Relaxed structures from a DFT study of a Si vacancy near the interface of nitrided SiO2 on the polar faces of 4H-SiC

They can include metastable forms and reference structures, such as a clean host or a free molecule. Learned potentials proposed many of the starting structures, and made any amorphous part.

A periodic cell (C166H6N26O124Si243, charge +1, net moment 1 μB), relaxed in HSE06:
565
Lattice="10.6704 11.089 0 -11.524 11.089 0 -0.4669 -0.38 26.8402" pbc="T T T"
C -3.535 11.796 0.565
C 7.564 11.796 0.566
C 3.29 7.3 0.704
C 0.204 7.954 0.689
C -9.49 13.157 0.734
C 1.605 13.159 0.733
C 2.859 18.389 0.716
C -0.222 19.042 0.707
C -0.967 2.946 0.822
C -4.763 6.525 0.767
C -1.394 14.035 0.825
C -5.185 17.613 0.77
C 1.216 5.067 0.885
N -2.726 8.797 0.914
N 8.379 8.796 0.924
N -5.695 9.576 0.904
N 5.409 9.576 0.898
N -0.553 10.98 0.923
N 10.547 10.978 0.933
C 0.786 16.157 0.894
N -1.851 5.832 1.031
N -8.647 10.257 0.978
N 2.452 10.26 0.966
N -6.516 12.473 0.96
N 4.581 12.476 0.954
N -4.426 14.703 1.004
N 6.666 14.705 0.996
N -7.327 15.38 1.004
N 3.764 15.383 1.004
N -2.274 16.92 1.042
Si -6.074 7.863 1.309
Si 5.029 7.863 1.303
Si 1.992 8.56 1.343
Si -1.052 9.297 1.311
Si -3.996 10.017 1.28
Si 7.106 10.017 1.281
Si -1.794 12.231 1.33
Si 9.304 12.231 1.332
Si -1.474 20.385 1.327
Si 0.767 3.34 1.442
Si -2.324 4.144 1.449
Si 2.947 5.526 1.442
Si -3.054 7.085 1.419
Si -6.959 10.767 1.396
Si 4.141 10.768 1.386
Si -9.945 11.422 1.387
Si 1.151 11.423 1.378
Si -4.841 12.998 1.376
Si 6.256 13 1.372
Si -7.762 13.685 1.389
Si 3.333 13.687 1.386
Si 0.339 14.429 1.447
Si -3.475 18.174 1.428
Si 1.563 19.648 1.361
Si -0.162 6.259 1.477
Si -2.746 15.232 1.458
Si -5.679 15.874 1.461
Si 5.413 15.876 1.456
Si 2.517 16.616 1.452
Si -0.587 17.347 1.496
C -6.109 7.784 3.223
C 4.995 7.784 3.216
C 1.991 8.508 3.24
C -0.974 9.25 3.222
C -3.973 10.04 3.208
C 7.132 10.04 3.208
C -1.843 12.232 3.234
C 9.259 12.231 3.236
C -1.393 20.34 3.242
C 0.746 3.345 3.31
C -2.27 4.096 3.314
C 2.883 5.577 3.309
C -0.122 6.302 3.327
C -3.124 7.067 3.292
C -6.96 10.745 3.283
C 4.143 10.743 3.27
C -9.945 11.481 3.278
C 1.151 11.478 3.267
C -4.816 12.954 3.27
C 6.286 12.954 3.263
C -7.812 13.69 3.284
C 3.286 13.69 3.28
C 0.319 14.431 3.314
C -2.692 15.185 3.324
C -5.666 15.926 3.327
C 5.426 15.927 3.321
C 2.452 16.665 3.32
C -0.547 17.388 3.348
C -3.543 18.156 3.303
C 1.561 19.6 3.262
Si 0.3 1.616 3.901
Si 2.454 3.843 3.92
Si -0.555 4.576 3.921
Si -3.544 5.339 3.929
Si 4.585 6.076 3.914
Si 1.589 6.8 3.911
Si -1.413 7.552 3.908
Si -4.403 8.308 3.874
Si 6.7 8.309 3.875
Si -7.392 9.017 3.889
Si 3.709 9.016 3.873
Si 0.72 9.749 3.881
Si -2.263 10.497 3.858
Si 8.84 10.496 3.866
Si -5.253 11.238 3.902
Si 5.851 11.238 3.894
Si -8.24 11.972 3.919
Si 2.859 11.968 3.906
Si -0.129 12.703 3.899
Si 7.982 13.449 3.905
Si -3.118 13.451 3.907
Si -6.101 14.189 3.919
Si 5 14.187 3.912
Si 2.026 14.928 3.93
Si -0.976 15.659 3.941
Si -3.965 16.428 3.939
Si 4.154 17.162 3.922
Si 1.163 17.889 3.934
Si -1.832 18.641 3.93
Si 0.297 20.847 3.908
C 0.301 1.626 5.796
C 2.445 3.853 5.804
C -0.559 4.592 5.794
C -3.546 5.336 5.808
C 4.584 6.078 5.799
C 1.585 6.806 5.799
C -1.418 7.554 5.792
C -4.409 8.293 5.781
C 6.698 8.293 5.783
C -7.392 9.016 5.798
C 3.711 9.014 5.781
C 0.723 9.747 5.779
C -2.269 10.491 5.764
C 8.841 10.489 5.773
C -5.26 11.236 5.807
C 5.851 11.234 5.793
C -8.238 11.981 5.819
C 2.862 11.971 5.799
C -0.13 12.705 5.791
C -3.118 13.449 5.8
C 7.991 13.444 5.801
C -6.102 14.195 5.815
C 5.008 14.189 5.8
C 2.02 14.933 5.813
C -0.974 15.667 5.82
C -3.963 16.426 5.819
C 4.15 17.162 5.808
C 1.16 17.899 5.826
C -1.83 18.644 5.819
C 0.305 20.858 5.82
Si 0.726 3.364 6.382
Si -2.269 4.097 6.397
Si 2.879 5.584 6.404
Si -0.135 6.326 6.394
Si -3.124 7.061 6.415
Si -6.107 7.792 6.426
Si 4.998 7.798 6.419
Si 2.006 8.527 6.42
Si -0.986 9.271 6.41
Si -3.976 10.006 6.412
Si 7.132 10.007 6.413
Si -6.97 10.737 6.437
Si 4.142 10.738 6.416
Si -9.94 11.501 6.442
Si 1.153 11.467 6.402
Si -1.839 12.207 6.399
Si 9.272 12.2 6.41
Si -4.824 12.958 6.424
Si 6.284 12.954 6.421
Si -7.813 13.708 6.429
Si 3.302 13.697 6.418
Si 0.309 14.431 6.418
Si -2.69 15.181 6.414
Si -5.67 15.928 6.423
Si 5.422 15.921 6.424
Si 2.448 16.663 6.427
Si -0.553 17.403 6.425
Si -3.541 18.152 6.428
Si -1.4 20.367 6.441
Si 1.58 19.623 6.453
C 0.698 3.406 8.25
C -1.383 1.098 8.298
C -2.28 4.103 8.267
C -5.252 4.827 8.312
C 2.884 5.587 8.281
C -0.144 6.343 8.267
C -3.122 7.055 8.308
C -6.111 7.785 8.317
C 5 7.79 8.311
C 2.006 8.525 8.318
C -0.987 9.275 8.304
C -3.984 10.001 8.308
C 7.137 10 8.307
C -6.986 10.737 8.349
C 4.144 10.733 8.313
C 1.156 11.459 8.283
C -1.842 12.199 8.279
C -4.832 12.96 8.316
C 6.291 12.951 8.31
C -7.817 13.724 8.334
C 3.312 13.697 8.296
C 0.311 14.428 8.3
C -2.697 15.182 8.288
C -5.67 15.927 8.313
C 2.45 16.662 8.306
C -0.557 17.402 8.301
C -3.532 18.146 8.322
C -1.386 20.373 8.343
C -9.096 8.543 8.359
C -9.93 11.538 8.36
Si -1.021 2.851 8.832
Si 1.158 5.153 8.846
Si 1.976 2.208 8.947
Si -3.968 3.597 8.925
Si 4.151 4.36 8.93
Si -1.832 5.817 8.914
Si -4.828 6.551 8.941
Si 6.282 6.562 8.941
Si 3.294 7.301 8.946
Si 0.288 8.045 8.94
Si -2.692 8.78 8.935
Si 5.43 9.505 8.946
Si -0.546 10.992 8.934
Si -3.546 11.721 8.931
Si 7.578 11.719 8.935
Si -6.544 12.466 8.93
Si 4.581 12.458 8.938
Si 1.614 13.169 8.888
Si -1.431 13.928 8.868
Si -4.393 14.689 8.933
Si 0.739 16.185 8.897
Si -2.252 16.896 8.938
Si -3.099 19.873 8.949
Si -7.813 7.29 8.966
Si -5.693 9.5 8.95
Si 2.433 10.245 8.952
Si -8.71 10.277 9.023
Si -11.589 10.997 9.005
Si 3.719 15.421 8.95
Si -0.134 19.109 8.972
C -0.971 2.82 10.673
C 1.185 5.135 10.7
C 1.633 13.147 10.748
C -1.437 13.914 10.717
C -3.937 3.589 10.815
C 4.147 4.352 10.839
C -1.814 5.797 10.811
C -4.819 6.541 10.836
C 0.28 8.024 10.847
C -2.695 8.779 10.828
C -5.731 9.488 10.847
C 5.433 9.487 10.845
C -0.536 10.989 10.84
C -3.55 11.715 10.828
C 7.629 11.708 10.828
C -6.573 12.445 10.822
C 4.595 12.449 10.832
C -4.389 14.68 10.829
C 0.745 16.182 10.757
C -2.249 16.877 10.84
C -5.239 17.639 10.838
C -3.087 19.871 10.839
C -7.818 7.268 10.869
C 3.292 7.282 10.852
C 2.433 10.23 10.863
C 3.732 15.412 10.858
C -0.147 19.077 10.876
Si 0.802 3.333 10.958
C -8.833 10.296 10.977
C -11.421 10.982 10.957
Si 0.314 14.409 11.144
Si -1.3 1.124 11.436
Si -2.206 4.052 11.399
Si -3.102 7.04 11.423
Si -1.816 12.224 11.439
Si -4.817 12.959 11.438
Si 6.313 12.951 11.432
Si -2.651 15.141 11.44
Si -3.517 18.134 11.439
Si -5.216 4.811 11.473
Si 2.845 5.568 11.475
Si -0.113 6.28 11.456
Si -6.114 7.74 11.495
Si 4.997 7.759 11.49
Si -9.128 8.466 11.511
Si 1.988 8.499 11.478
Si -0.985 9.279 11.472
Si -4.002 9.992 11.45
Si 7.142 9.997 11.455
Si -7.024 10.715 11.477
Si 4.154 10.724 11.459
Si 1.169 11.478 11.503
Si 3.296 13.68 11.46
Si -7.661 13.754 11.492
Si -5.63 15.924 11.482
Si 2.423 16.617 11.496
Si -0.543 17.34 11.501
Si -1.377 20.346 11.502
C -10.015 11.04 11.68
C 0.863 3.219 12.693
C 0.315 14.394 12.867
C -1.342 1.146 13.314
C -2.152 4.016 13.303
C -3.082 7.035 13.284
C -3.991 9.988 13.332
C 7.124 9.996 13.337
C -6.952 10.674 13.341
C 4.15 10.698 13.348
C -9.925 11.377 13.259
C -1.794 12.238 13.337
C -4.838 12.951 13.298
C 6.285 12.957 13.299
C -7.828 13.661 13.32
C -3.521 18.129 13.301
C -5.164 4.809 13.384
C 2.838 5.481 13.4
C -0.1 6.208 13.397
C -6.117 7.696 13.414
C 4.977 7.708 13.409
C -9.121 8.43 13.383
C 1.975 8.466 13.361
C -0.981 9.291 13.382
C 3.278 13.683 13.366
C -2.617 15.116 13.354
C -5.611 15.903 13.389
C 2.411 16.563 13.431
C -1.413 20.363 13.394
C 1.174 11.487 13.49
C -0.549 17.311 13.452
Si 0.413 1.759 13.731
Si -0.316 4.312 13.749
Si 2.242 3.704 13.805
Si -2.658 2.335 13.904
Si -3.396 5.302 13.898
Si -1.403 7.549 13.94
Si -7.409 8.942 13.932
Si 3.691 8.97 13.921
Si -2.299 10.532 13.945
Si 8.818 10.532 13.94
Si -5.272 11.223 13.934
Si 5.844 11.239 13.94
Si -8.205 11.914 13.91
Si -0.06 12.906 13.892
Si -3.111 13.425 13.921
Si 1.796 14.798 13.881
Si -0.791 15.444 13.9
Si -3.846 16.404 13.924
Si 4.559 5.95 14.046
Si -4.385 8.236 13.961
Si 6.708 8.252 13.967
Si -10.378 9.675 14.048
Si 2.921 11.962 14.002
Si -6.076 14.197 13.983
Si 5.016 14.197 13.984
Si -1.844 18.64 13.966
Si -6.527 5.933 14.052
Si 1.577 6.709 14.068
Si 0.725 9.723 14.062
Si 1.15 17.782 14.097
C 0.774 3.22 15.022
C 0.316 14.363 15.181
H -4.361 8.233 15.441
H 6.717 8.249 15.447
O -2.678 2.181 15.542
O -3.093 5.405 15.506
O 3.492 8.922 15.541
O -7.95 12.042 15.541
O -3.553 16.523 15.533
O -7.609 8.924 15.551
O -2.587 10.724 15.572
O 8.567 10.736 15.568
O 3.23 12.045 15.622
O -3.169 13.262 15.556
O 4.545 5.656 15.681
N -1.563 7.734 15.65
N -5.266 11.488 15.668
N 5.892 11.497 15.678
N -6.202 14.169 15.727
N 4.965 14.179 15.743
O 4.139 16.743 15.688
N -2.017 18.847 15.673
N 1.645 6.768 15.843
N 0.746 9.399 15.802
N 0.311 20.502 15.798
N 1.213 17.867 15.871
H 0.714 3.204 16.106
Si -3.643 11.829 16.184
Si 7.513 11.843 16.18
Si -6.538 12.523 16.248
Si -8.967 8.426 16.288
Si 2.14 8.413 16.276
Si 4.644 12.544 16.286
H 0.302 14.333 16.269
Si -2.07 6.271 16.411
Si -2.527 17.391 16.437
O -0.695 5.398 16.672
Si -0.604 8.742 16.685
Si -6.526 15.568 16.728
Si 4.603 15.567 16.73
O -1.156 16.519 16.703
Si -1.043 19.852 16.693
Si 0.633 6.228 17.171
Si 0.189 17.334 17.188
O -4.957 5.166 17.699
O -2.843 6.723 17.725
O 0.04 7.648 17.706
O -5.406 16.245 17.695
O -3.306 17.836 17.747
O -0.391 18.764 17.716
O 2.59 8.398 17.802
O -8.525 8.454 17.814
O -1.296 9.67 17.81
O -3.654 11.949 17.758
O 7.502 11.956 17.758
O -7.61 15.002 17.83
O 3.513 15.003 17.831
O -1.742 20.769 17.823
O -6.702 12.567 17.858
O 4.489 12.594 17.9
Si -4.193 6.333 18.51
Si -4.652 17.414 18.522
O 1.173 5.638 18.604
O 0.73 16.74 18.617
O 5.957 7.649 18.695
O -5.095 7.669 18.68
Si -7.553 13.653 18.743
Si 3.574 13.657 18.747
O 0.285 0.631 18.824
O -0.158 11.739 18.819
O 2.089 13.056 18.93
O -9.039 13.079 18.972
Si -1.081 10.456 19.203
Si -1.509 21.544 19.219
Si 2.463 8.842 19.335
O -5.086 10.328 19.309
O 6.035 10.32 19.286
O 2.053 10.403 19.338
Si -3.911 11.449 19.263
Si 7.198 11.455 19.256
Si -8.628 8.852 19.36
O -9.008 10.422 19.413
Si 1.29 11.817 19.546
Si -9.811 11.821 19.584
Si -5.553 8.819 19.728
Si 5.533 8.828 19.726
O -2.535 10.795 19.74
O 8.572 10.817 19.768
O -3.639 5.799 19.92
O -4.085 16.874 19.925
Si 0.691 6.361 20.021
O -7.142 8.735 19.965
O 3.942 8.777 19.963
Si 0.252 17.462 20.033
O -0.943 6.185 20.116
O 1.428 7.826 20.069
O -4.097 12.791 20.133
O 6.986 12.795 20.127
O -1.384 17.289 20.119
O 1 18.922 20.081
O -6.899 13.836 20.199
O 4.179 13.856 20.221
O -0.38 9.821 20.558
O -0.806 20.901 20.569
Si -2.282 5.492 20.747
Si -2.719 16.586 20.749
O -2.172 3.864 20.844
O -2.598 14.959 20.85
O -4.872 8.455 21.137
O 6.203 8.461 21.139
O 1.003 11.951 21.146
O -10.128 11.961 21.177
Si -3.185 2.688 21.325
Si -3.61 13.781 21.329
O 1.201 5.663 21.395
O 0.757 16.761 21.407
Si -6.401 13.686 21.729
Si 4.696 13.691 21.74
Si -10.898 10.679 21.838
Si 0.21 10.69 21.821
O -4.986 14.463 21.865
O 6.115 14.461 21.872
O -2.525 6.092 22.217
O -3.471 10.411 22.155
O 7.605 10.41 22.158
O -6.081 12.157 22.171
O 5.014 12.159 22.176
O -2.956 17.19 22.218
O -2.463 1.824 22.493
Si -4.472 9.201 22.494
Si 6.605 9.2 22.499
O -2.895 12.923 22.503
O -7.538 14.206 22.736
O -0.581 0.045 22.782
O -9.84 9.925 22.807
O 1.255 9.932 22.802
O -0.994 11.168 22.76
O 3.567 14.209 22.756
Si 1.298 5.776 22.999
Si -2.551 11.421 23.002
Si 8.534 11.411 23.004
Si 0.866 16.869 23.01
O -5.752 9.811 23.259
O 5.33 9.812 23.27
O -3.739 8.144 23.422
O 7.34 8.142 23.424
O 1.844 4.366 23.531
Si -3.359 6.591 23.485
O 2.342 6.916 23.459
Si -6.229 11.318 23.546
O 1.415 15.456 23.532
Si -3.788 17.683 23.49
O 1.912 18.006 23.47
Si 4.861 11.323 23.552
O -4.697 5.703 23.687
O -5.117 16.783 23.692
O -0.087 6.108 23.751
O -0.516 17.201 23.767
O -7.788 11.294 23.88
O 3.301 11.303 23.885
Si 3.193 3.658 24.026
Si 2.764 14.753 24.036
Si -9.061 10.362 24.166
Si 2.032 10.365 24.163
O -2.9 11.105 24.569
O 8.183 11.099 24.57
O -6.516 7.32 24.695
O 4.585 7.313 24.688
O 4.204 4.675 24.773
Si -5.805 5.869 24.838
Si 5.295 5.861 24.839
O -2.452 6.53 24.801
Si -8.11 7.527 24.807
Si 2.991 7.526 24.796
O -5.377 11.95 24.793
O 5.714 11.955 24.798
O 3.771 15.775 24.78
O -2.879 17.632 24.806
O -8.543 9.056 24.938
O 2.554 9.056 24.927
Si -0.967 6.049 25.106
O -10.004 11.233 25.138
O 1.087 11.235 25.136
O -8.87 13.629 25.067
O 2.224 13.634 25.074
Si -1.399 17.143 25.119
O -0.043 2.171 25.236
O -0.473 13.266 25.237
O -2.815 2.36 25.369
O -3.244 13.451 25.373
O -1.117 4.473 25.492
Si -3.916 11.953 25.522
Si 7.177 11.953 25.524
O -1.552 15.567 25.5
Si 1.436 1.663 25.692
Si 1.005 12.754 25.693
Si -1.357 2.913 25.842
Si -1.787 14.006 25.847
O 2.546 6.72 26.142
O -0.299 7.145 26.138
O -4.995 5.88 26.229
O -5.422 16.962 26.232
O 2.114 17.813 26.154
O -0.729 18.235 26.156
H 0.79 4.69 26.636
H 0.358 15.786 26.645
